Calculated properties

crystal  space group  system  method  remark  b(¹⁸³W) (hyperfine tensor with A∥ = a + 2b) [MHz]
ZrHfO₄  No. 7  defect pair of a tungsten substitutional on hafnium and a lanthanum substitutional on hafnium, polar orthorhombic phase, Hf and Zr in alternate (001) planes, charge -1, spin 1, about C1 symmetry, nucleus: W with 7 O at 2.02 to 2.19 Å, part of the defect and with the most spin  DD-PBE0 on HSE06 geometries  transition-metal guests' couplings missed their lab check; the orbital term is left out, and may be large; the isotropic part lacks core polarization  8.13